Calculated properties

(011)-oriented Ag$_2$PdO$_2$ surface (Immm), Ag-terminated, with O beneath by DFT-r2SCAN -> half the trace of the surface stress tensor (tensile positive) 1.1 N/m
(101)-oriented Eu$_2$Ge surface (Pnma), Ge-terminated, with Eu beneath by DFT-r2SCAN -> half the trace of the surface stress tensor (tensile positive) 0.4 N/m
(110)-oriented ThMoB$_4$ surface (Cmmm), terminated by 2 B, with Th beneath by DFT-r2SCAN -> half the trace of the surface stress tensor (tensile positive) 2.5 N/m
Ni3Al7 (Im-3m), (100) surface, ending in half a plane of Al over NiAl4 by DFT-r2SCAN -> half the trace of the surface stress tensor (tensile positive) 1.4 N/m
Er(OH)2Cl (P21/m), (100) surface, ending in O over H by r²SCAN+rVV10 (remark: 4f levels left out) -> half the trace of the surface stress tensor (tensile positive) 1.0 N/m
Y3Ag2Zn9 (Immm), (011) surface, ending in half a plane of Zn over Zn and YAgZn by DFT-r2SCAN -> half the trace of the surface stress tensor (tensile positive) 0.8 N/m
(001)-oriented BaPdAs$_2$ surface (Cmcm), BaPdAs$_2$-terminated, with BaPdAs$_2$ beneath by DFT-r2SCAN -> half the trace of the surface stress tensor (tensile positive) 0.9 N/m
MnV$_2$O$_6$ (manganese metavanadate) (C2/c), (010) slab, terminated by 2 O, with MnV$_2$ beneath by r²SCAN+U -> half the trace of the surface stress tensor (tensile positive) -0.7 N/m
(010)-oriented AgInTeSe surface (Cc), InTeSe-terminated, with Ag beneath by r²SCAN+rVV10 -> half the trace of the surface stress tensor (tensile positive) 0.6 N/m
Sc6AsS4 (Cmcm), (100) surface, ending in Sc6AsS4 over Sc6AsS4 by DFT-r2SCAN -> half the trace of the surface stress tensor (tensile positive) 0.9 N/m
CaSnP (P4/nmm), (100) surface, ending in half a plane of CaSnP over CaSnP by r²SCAN+rVV10 -> half the trace of the surface stress tensor (tensile positive) 0.5 N/m
(10$\bar{1}$0)-oriented YbAl$_2$Ge$_2$ surface (P$\bar{3}$m1), terminated by half a layer of Yb, with AlGe beneath by DFT-r2SCAN -> half the trace of the surface stress tensor (tensile positive) -0.1 N/m
ThZn4 (I4/mmm), (112) surface, ending in Zn over ThZn2 by DFT-r2SCAN -> half the trace of the surface stress tensor (tensile positive) 1.2 N/m
ZrNb2C3 (Immm), (103) surface, ending in ZrNb2C3 over ZrNb2C3 by DFT-r2SCAN -> half the trace of the surface stress tensor (tensile positive) 3.0 N/m
tetragonal LaRhIrGe2 (P4/nmm, no. 129), (101)-oriented surface, outermost layer half a plane of La, subsurface RhGe by DFT-r2SCAN -> half the trace of the surface stress tensor (tensile positive) 2.0 N/m
(10$\bar{1}$0)-oriented δ2-molybdenum mononitride surface, N-terminated, with 2 Mo beneath by DFT-r2SCAN -> half the trace of the surface stress tensor (tensile positive) -2.4 N/m
(0001)-oriented Ti$_6$ON$_2$ surface (P$\bar{3}$1m), terminated by 3 Ti, with ON$_2$ beneath by DFT-r2SCAN -> half the trace of the surface stress tensor (tensile positive) 0.5 N/m
Sr2Rh4PtB4 (Fmmm), (001) surface, ending in half a plane of Rh over Sr by DFT-r2SCAN -> half the trace of the surface stress tensor (tensile positive) 2.2 N/m
(103)-oriented GdCo$_2$Si$_2$ surface (I4/mmm), Co-terminated, with Si beneath by DFT-r2SCAN -> half the trace of the surface stress tensor (tensile positive) -0.4 N/m
(10$\bar{1}$0)-oriented rhombohedral chromium(III) selenide surface, Cr$_2$Se$_3$-terminated, with Cr$_2$Se$_3$ beneath by DFT-r2SCAN -> half the trace of the surface stress tensor (tensile positive) 0.1 N/m
(112)-oriented Sr$_2$Au$_3$InGe$_4$ surface (P$\bar{4}$m2), Au-terminated, with Ge beneath by DFT-r2SCAN -> half the trace of the surface stress tensor (tensile positive) 1.7 N/m
(11$\bar{2}$0)-oriented Y$_6$MoO$_{12}$ surface (R$\bar{3}$), Y-terminated, with O beneath by DFT-r2SCAN -> half the trace of the surface stress tensor (tensile positive) 0.7 N/m
KCeS2 (R-3m), (10-14) surface, ending in S over KCe by r²SCAN+rVV10 -> half the trace of the surface stress tensor (tensile positive) 0.5 N/m
AuGa2 (Fm-3m), (110) surface, ending in half a plane of AuGa2 over AuGa2 by DFT-r2SCAN -> half the trace of the surface stress tensor (tensile positive) 0.7 N/m
(101)-oriented CoIr$_4$ surface (I4/m), terminated by half a layer of Co, with Ir beneath by DFT-r2SCAN -> half the trace of the surface stress tensor (tensile positive) 1.9 N/m
HfSb (P213), (100) surface, ending in HfSb over HfSb by DFT-r2SCAN -> half the trace of the surface stress tensor (tensile positive) 1.9 N/m
(010)-oriented CrB-type YGe surface (Cmcm), Y-terminated, with Ge beneath by DFT-r2SCAN -> half the trace of the surface stress tensor (tensile positive) 1.0 N/m
(10$\bar{1}$2)-oriented CaAuAs surface (P6$_3$/mmc), AuAs-terminated, with 2 Ca beneath by DFT-r2SCAN -> half the trace of the surface stress tensor (tensile positive) 0.4 N/m
Cu$_2$SO$_4$ (copper(I) sulfate) (Fddd), (111) slab, Cu-terminated, with O beneath by r²SCAN+rVV10 -> half the trace of the surface stress tensor (tensile positive) -0.3 N/m
(0001)-oriented Ti$_3$Al$_4$C$_6$ surface (R$\bar{3}$m), Al-terminated, with C beneath by DFT-r2SCAN -> half the trace of the surface stress tensor (tensile positive) 2.3 N/m
(10$\bar{1}$2)-oriented SrCd$_2$Sb$_2$ surface (P$\bar{3}$m1), terminated by half a layer of Sr, with Cd beneath by r²SCAN+rVV10 -> half the trace of the surface stress tensor (tensile positive) 0.1 N/m
(001)-oriented La$_4$Pt$_2$Bi surface (Cmcm), terminated by half a layer of LaBi, with La beneath by DFT-r2SCAN -> half the trace of the surface stress tensor (tensile positive) 0.3 N/m